Formula, System, Theory, Remark, Result
Hf in place of one Ni atom 4.0 Å below the ferromagnetic Ni(111) surface, -, rev-vdW-DF2, this method missed its lab check on pure metals, "energy to replace one nickel atom with hafnium, using solid hafnium and ferromagnetic solid nickel as reservoirs -1.21 eV"
TiN(100) surface with one Ti atom 2.2 Å below it replaced by Mn, -, rev-vdW-DF2, this method missed its lab check on pure metals, substitution energy relative to an isolated Mn atom and bulk Ti -0.70 eV; energy of segregation from the corresponding site 4.2 Å deep to this site (negative if favorable) -0.23 eV
Ti₅Si₃(0001) slab with one Ga atom substituted at the Si site 5.1 Å below its Si/Ti-terminated surface, -, BEEF-vdW on rescaled rev-vdW-DF2 geometries, the same calculation in rev-vdW-DF2 missed its lab check on pure metals, "substitutional incorporation energy (Ga source: gaseous GaH₃ minus 3/2 H₂, Si sink: crystalline Si) -0.42 eV"
Pd_Mo defect at a depth of 2.3 Å in Mo/Si-terminated tetragonal MoSi₂(110), -, BEEF-vdW on rescaled rev-vdW-DF2 geometries, the same calculation in rev-vdW-DF2 missed its lab check on pure metals, energy to replace one molybdenum atom with palladium using the elemental solids as reservoirs 1.87 eV; energy of segregation from the corresponding site 4.6 Å deep to this site (negative if favorable) -0.33 eV
Zr in place of one W atom 4.4 Å below the W(110) surface, -, rev-vdW-DF2, this method missed its lab check on pure metals, energy to replace one tungsten atom with zirconium using the elemental solids as reservoirs -0.08 eV
NiSi(010) slab with one Ge atom substituted at the Ni site 5.0 Å below its Ni/Si-terminated surface, "crystal axes b, a, c in order of increasing length", r2SCAN+rVV10 on rescaled rev-vdW-DF2 geometries, the same calculation in rev-vdW-DF2 missed its lab check on pure metals, "energy to replace one nickel atom with germanium, using solid germanium and ferromagnetic solid nickel as reservoirs 3.32 eV"
one Sn atom replacing one Al atom 2.9 Å under the Al-terminated (100) face of NiAl, -, r2SCAN+rVV10 on rescaled rev-vdW-DF2 geometries, the same calculation in rev-vdW-DF2 missed its lab check on pure metals; the clean slab may be magnetic, formation energy of substitutional Sn on the Al site (relative to bulk solid α-Sn and Al) 1.71 eV
substitutional Nb atom in the top layer of Pt(111), -, BEEF-vdW on rescaled rev-vdW-DF2 geometries, the same calculation in rev-vdW-DF2 missed its lab check on pure metals, energy to replace one platinum atom with niobium using the elemental solids as reservoirs -2.27 eV; energy of segregation from the corresponding site 4.6 Å deep to this site (negative if favorable) 1.01 eV
silicon in place of an nickel atom in amorphous Ni₅₅W₄₅, site-averaged, PBEsol on r2SCAN geometries, not checked against measurements; a learned potential made the glass, substitutional defect formation energy (bulk Si and bulk Ni reservoirs) -1.20 eV
Nb_Ru in Ru(10-11) (site depth 2.3 Å), -, BEEF-vdW on rescaled rev-vdW-DF2 geometries, the same calculation in rev-vdW-DF2 missed its lab check on pure metals, energy to replace one ruthenium atom with niobium using the elemental solids as reservoirs -0.91 eV; energy of segregation from the corresponding site 4.4 Å deep to this site (negative if favorable) -0.28 eV
one Ag atom filling a single Ru vacancy in the uppermost plane of the Al/Ru-terminated RuAl (110) facet, -, r2SCAN+rVV10 on rescaled rev-vdW-DF2 geometries, the same calculation in rev-vdW-DF2 missed its lab check on pure metals; the slab may have a lower magnetic state, energy to replace one ruthenium atom with silver using the elemental solids as reservoirs -0.40 eV; energy of segregation from the corresponding site 4.2 Å deep to this site (negative if favorable) -1.07 eV
one Br atom replacing an Si atom in the topmost plane of the C54-TiSi₂(131) surface terminated by both Si and Ti, "lattice constants ordered a < b < c, bromine displaced from the site upon relaxation", r2SCAN+rVV10 on rescaled rev-vdW-DF2 geometries, the same calculation in rev-vdW-DF2 missed its lab check on pure metals, "E_sub (Br from HBr(g) − ½H₂(g), Si to Si(s)) -1.88 eV; energy of segregation from the corresponding site 4.6 Å deep to this site (negative if favorable) -3.76 eV"